{"compound": "ZrGeSi", "space_group": "No. 43", "method": "PBE", "energy of formation [eV per atom]": -0.54}
{"compound": "magnesium cadmium zinc oxide MgCdZn2O4", "space_group": "No. 156", "method": "PBE", "energy of formation [eV per atom]": -1.60}
{"compound": "CdBiS2Cl", "space_group": "Pnma", "method": "LDA", "remark": "doubtful: it includes the strain energy of another functional's geometry", "energy of formation [eV per atom]": -0.77}
{"compound": "gallium aluminum phosphide GaAlP2", "space_group": "No. 6", "method": "r²SCAN", "remark": "doubtful: it includes the strain energy of another functional's geometry", "energy of formation [eV per atom]": -0.63}
{"compound": "HfZrPbSiO8", "space_group": "No. 119", "method": "PBE", "remark": "doubtful: it includes the strain energy of another functional's geometry", "energy of formation [eV per atom]": -2.45}
{"compound": "indium gallium scandium nitride InGa2ScN4", "space_group": "No. 156", "method": "PET-OMAD-S (machine-learned potential)", "energy of formation [eV per atom]": -0.68}
{"compound": "lanthanum scandium oxide LaScO3", "space_group": "No. 11", "method": "RPBE", "remark": "doubtful: it includes the strain energy of another functional's geometry", "energy of formation [eV per atom]": -3.38}
{"compound": "HfZrO4", "space_group": "P21/m", "method": "SevenNet-l3i5+D3(BJ) (machine-learned potential)", "energy of formation [eV per atom]": -3.48}
{"compound": "cadmium chloride CdCl2", "space_group": "No. 115", "method": "r2SCAN+D3(BJ)", "energy of formation [eV per atom]": -1.31, "measured": "CdCl2 (CdCl2 type, R-3m): formation enthalpy = -93.6 kcal/mol (298 K)"}
{"compound": "silver aluminum indium telluride Ag4Al3InTe8", "space_group": "No. 5", "method": "PET-OMat-S (machine-learned potential)", "energy of formation [eV per atom]": -0.35}
{"compound": "CuPt-ordered InGaSb2", "method": "PBEsol", "energy of formation [eV per atom]": -0.07}
{"compound": "barium silver arsenide BaAg2As2", "space_group": "No. 139", "method": "PET-MAD-S 1.6 (machine-learned potential)", "energy of formation [eV per atom]": -0.60}
{"compound": "GeSi3", "space_group": "No. 26", "method": "PBEsol", "energy of formation [eV per atom]": 0.02}
{"compound": "magnesium copper zinc oxide Mg2CuZnO4", "space_group": "No. 47", "method": "MACE-MPA-0 (machine-learned potential)", "energy of formation [eV per atom]": -1.91}
{"compound": "YSc2In3AlGaN8", "space_group": "No. 8", "method": "PET-OMAD-S (machine-learned potential)", "energy of formation [eV per atom]": -0.80}
{"compound": "WPBr", "space_group": "No. 160", "method": "LDA", "remark": "doubtful: it includes the strain energy of another functional's geometry", "energy of formation [eV per atom]": -0.28}
{"compound": "Ta2Nb2AsP3", "space_group": "No. 5", "method": "PBE", "energy of formation [eV per atom]": -0.90}
{"compound": "tantalum niobium sulfide TaNbS4", "space_group": "No. 8", "method": "PET-MAD-S 1.6 (machine-learned potential)", "remark": "doubtful: it includes the strain energy of another functional's geometry", "energy of formation [eV per atom]": -1.21}
{"compound": "Bi4Sb2Te9", "space_group": "No. 8", "method": "r2SCAN+D4", "remark": "doubtful: it includes the strain energy of another functional's geometry", "energy of formation [eV per atom]": -0.21}
{"compound": "Cd6Te5Se", "space_group": "No. 157", "method": "PET-OMat-S+D3(BJ) (machine-learned potential)", "energy of formation [eV per atom]": -0.38}
{"compound": "manganese tin hydride MnSnH3", "space_group": "No. 63", "method": "LDA", "energy of formation [eV per atom]": 0.01}
{"compound": "indium gallium sulfide InGaS2", "space_group": "No. 160", "method": "PBE+D3", "remark": "doubtful: it includes the strain energy of another functional's geometry", "energy of formation [eV per atom]": -0.64}
{"compound": "LuNaSSe", "space_group": "No. 109", "method": "r²SCAN", "energy of formation [eV per atom]": -1.97}
{"compound": "BiGaTe3", "space_group": "C2/m", "method": "MACE-MPA-0 (machine-learned potential)", "energy of formation [eV per atom]": -0.07}